formula; symmetry; system; method; remark; result
CuPt-ordered In0.5Ga0.5P; R3m; -; revPBE+D3(BJ); -; direction-averaged hole mass m_h (harmonic mean) 0.194 m_0
Ga3V3N8; P-6; +1.6% uniaxial strain along [11-20]; DFT-r2SCAN; -; computed direct gap E_g,dir 0.738 eV
CoPtAl2; P4/mmm; -; MACE-MPA-0 (machine-learned potential); -; "Voigt–Reuss–Hill shear modulus 68.84 GPa; E_VRH 184.8 GPa; second-order elastic constant C11 299.4 GPa; second-order elastic constant C12 115.1 GPa; second-order elastic constant C13 175.9 GPa; second-order elastic constant C33 225.9 GPa"
TiCoNiAl; Pmmm; -; MACE-MPA-0 (machine-learned potential); doubtful: it relaxed to a cell whose proportions differ from the given one's by over 8%; mean atomic volume 12.6 A^3/atom
YSc4N5; R-3m; -; PET-OMat-S (machine-learned potential); -; B_0 184 GPa
Mg6AuPd; P4/mmm; -; EAM (force field); without LO-TO splitting; highest phonon wavenumber at q = 0 (without LO–TO splitting) 305 cm^-1
HfZrCrN3; P3m1; on the lattice of HfZrTiN3; DFT-PBE; -; magnetic moment per atom 0.38 μB/atom
ordered InSe0.5S0.5; Cm; -; PET-MAD-S 1.6+D3(BJ) (machine-learned potential); -; mean atomic volume 27.7 A^3/atom
Pb2ZrTiO6; I4mm; -; DFT-r2SCAN; -; formation enthalpy -2.66 eV atom⁻¹
GeS2; Pa-3; -; r2SCAN+D3(BJ); -; "average DOS within approximately ±0.4 eV of the Fermi level 0.319 states/eV per atom; ΔE relative to I-42d 416.8 meV atom⁻¹"
anatase TiO2; I41/amd; +4.5% shear strain between [100] and [001]; GFN1-xTB (tight binding); -; "strain energy 2.752 meV atom⁻¹; shearing stress 2.038 GPa"
Ge2SSe; -; sheet, -1.2% biaxial strain in its plane; DFT-r2SCAN; -; electron affinity 3.19 eV